DFT results

With HISS, we obtain for ZrMo₃N₂ (Amm2) a density of states within about 0.2 eV of the Fermi level of 0.266 states/eV per atom.
With DFT-r2SCAN, we obtain for Cr2InB2 (Cmmm) (+4.5% uniaxial strain along [010], other dimensions held) a density of states within about 0.2 eV of the Fermi level of 0.719 states/eV per atom, an energy relative to the unstrained cell of 14.40 meV/atom and a uniaxial stress, positive in tension of 8.935 GPa.
Calculations on ZrNbRu (I4mm) with DFT (LDA) yield a density of states within about 0.2 eV of the Fermi level of 0.448 states/eV per atom and a mean Fermi velocity of 5.426 10⁵ m/s.
Calculations on Mo₄W₃Al (Pmmm) (using the Ta₄W₃Al cell parameters) with DFT-HSE06 yield a density of states within about 0.2 eV of the Fermi level of 0.654 states/eV per atom.
With MS1, we obtain for Y5Mg (P-6m2) (on the lattice of Ca5Mg) a density of states within about 0.2 eV of the Fermi level of 2.037 states/eV per atom.
With DFT-PBEsol, we obtain for WRh5 (P-62m) a density of states within about 0.2 eV of the Fermi level of 1.081 states/eV per atom, a shear modulus (Hill average) of 141.3 GPa, a Young's modulus (Hill average) of 368.2 GPa, an elastic constant C11 of 515.5 GPa, an elastic constant C12 of 210.9 GPa and an elastic constant C13 of 193.6 GPa.
Calculations on V₄GaC₂P (P6̄m2) with DFT-r2SCAN yield a density of states within about 0.2 eV of the Fermi level of 0.501 states/eV per atom.
With DFT-PBEsol, we obtain for Er₃Sb₂Te (P3̄m1) (using the Y₃Sb₂Te cell parameters) a density of states within about 0.2 eV of the Fermi level of 3.655 states/eV per atom, a spin polarisation near the Fermi level of -95.77 % and a largest spin moment on one atom of 2.612 μB.
With SCAN+rVV10, we obtain for YCuIn (P6₃/mmc) a density of states within about 0.2 eV of the Fermi level of 0.508 states/eV per atom.
With r2SCAN+D3(BJ)-ATM, we obtain for ZnVGe (P4/nmm) a density of states within about 0.2 eV of the Fermi level of 0.480 states/eV per atom.
Calculations on GdSnC (P4/nmm) with DFT-PBEsol yield a density of states within about 0.2 eV of the Fermi level of 0.606 states/eV per atom and a largest spin moment on one atom of 6.787 μB.
Calculations on YZn₂Ge (P4/mmm) (+2.4% equibiaxial strain in (001)) with DFT (LDA) yield a density of states within about 0.2 eV of the Fermi level of 0.282 states/eV per atom, a mean Fermi velocity of 8.916 10⁵ m/s, an energy relative to the unstrained cell of 13.95 meV/atom and a mean in-plane stress, positive in tension of 5.020 GPa.
Calculations on sodium ozonide (P2₁) (ε = +1% along [001], all other strain components zero) with DFT-PBEsol yield a density of states within about 0.2 eV of the Fermi level of 1.168 states/eV per atom.
With r2SCAN+SOC, we obtain for Li₃Zn (P4/mmm) a density of states within about 0.2 eV of the Fermi level of 0.403 states/eV per atom.
Calculations on ordered Ga₂Se₀.₅Te₂.₅ (R3̄m) with vdW-DF3-opt1 (remark: doubtful: it relaxed to a cell whose proportions differ from the given one's by over 8%) yield a density of states within about 0.2 eV of the Fermi level of 0.410 states/eV per atom.
Calculations on Ti₂MoPt (Fm3̄m) with SCAN yield a density of states within about 0.2 eV of the Fermi level of 0.336 states/eV per atom and a mean Fermi velocity of 3.401 10⁵ m/s.
Calculations on Pb₂Si₃ (C2/m) (using the Sn₂Si₃ cell parameters) with DFT (LDA) yield a density of states within about 0.2 eV of the Fermi level of 0.090 states/eV per atom.
With DFT-r2SCAN, we obtain for Co3Al2Ge2 (Immm) (-0.5% biaxial strain in the (100) plane) a density of states within about 0.2 eV of the Fermi level of 0.416 states/eV per atom, an energy relative to the unstrained cell of 0.627 meV/atom and a mean in-plane stress, positive in tension of -1.478 GPa.
With DFT-r2SCAN, we obtain for MoCoRh₅In (Pmmm) a density of states within about 0.2 eV of the Fermi level of 0.781 states/eV per atom, a spin polarisation near the Fermi level of 3.79 % and a largest spin moment on one atom of 1.997 μB.
With DFT-HSE06, we obtain for titanium trialuminide (P4/mmm) a density of states within about 0.2 eV of the Fermi level of 0.625 states/eV per atom and a mean Fermi velocity of 4.161 10⁵ m/s.
Calculations on Sr₃In₂SnGe (Imm2) with DFT-HSE06 yield a density of states within about 0.2 eV of the Fermi level of 0.249 states/eV per atom, a shear modulus (Hill average) of 25.36 GPa, a Young's modulus (Hill average) of 61.91 GPa, a Poisson's ratio (Hill average) of 0.221, a longitudinal speed of sound in a polycrystal of 3.770 km/s and a transverse speed of sound in a polycrystal of 2.257 km/s.
With TASK, we obtain for Sc₂HfInC (P4/mmm) (+1.5% strain applied along the [110] axis) a density of states within about 0.2 eV of the Fermi level of 0.362 states/eV per atom.
With PBEsol+SOC, we obtain for Sn2PbSi5 (P-42m) (-2.25% uniaxial strain along [001]) a density of states within about 0.2 eV of the Fermi level of 0.034 states/eV per atom.
Calculations on ZrNb₄ (C2/m) with DFT-HSE06 yield a density of states within about 0.2 eV of the Fermi level of 1.206 states/eV per atom.
Calculations on YNi₄Al (Cmmm) with DFT (LDA) yield a density of states within about 0.2 eV of the Fermi level of 0.514 states/eV per atom.
Calculations on Y2ZrScP2 (Immm) with DFT-HSE06 yield a density of states within about 0.2 eV of the Fermi level of 0.830 states/eV per atom, a shear modulus (Hill average) of 62.12 GPa, a Young's modulus (Hill average) of 152.2 GPa, a Poisson's ratio (Hill average) of 0.225, a longitudinal speed of sound in a polycrystal of 5.913 km/s and a transverse speed of sound in a polycrystal of 3.524 km/s.
With DFT-HSE06, we obtain for ZrAuZn4 (P6/mmm) (+0.8% biaxial strain in the (11-20) plane) a density of states within about 0.2 eV of the Fermi level of 0.362 states/eV per atom, an energy relative to the unstrained cell of 1.366 meV/atom and a mean in-plane stress, positive in tension of 1.618 GPa.
With DFT-r2SCAN, we obtain for ScRhAu₂ (P4/mmm) (ε = +3% along [110], all other strain components zero) a density of states within about 0.2 eV of the Fermi level of 0.140 states/eV per atom, an energy relative to the unstrained cell of 8.844 meV/atom and a uniaxial stress, positive in tension of 5.471 GPa.
Calculations on Y3LiNiCuAl3 (P-6) with WC yield a density of states within about 0.2 eV of the Fermi level of 0.862 states/eV per atom.
With DFT-HSE06, we obtain for TiAg₅ (P4/mmm) (using the ZrAg₅ cell parameters) a density of states within about 0.2 eV of the Fermi level of 0.358 states/eV per atom, a spin polarisation near the Fermi level of 8.50 % and a largest spin moment on one atom of 1.212 μB.
Calculations on VTaNb (P3m1) (using the TiTaNb cell parameters) with TASK yield a density of states within about 0.2 eV of the Fermi level of 1.444 states/eV per atom and a mean Fermi velocity of 3.230 10⁵ m/s.
With MS1, we obtain for Al₂B₃As₃Sb₂ (Imm2) (at a pressure of 16 GPa) (remark: doubtful: the result may owe much to the strain of another method's geometry) a density of states within about 0.2 eV of the Fermi level of 0.178 states/eV per atom.